formula & space group & theory & change of ¹¹³Cd's shielding with volume [ppm per %] & shielding span Ω$_{max}$(¹¹³Cd) [ppm] \\
\hline
K$_4$CdO$_3$ & No. 9 & r2SCAN-L & 9.12 & 717 \\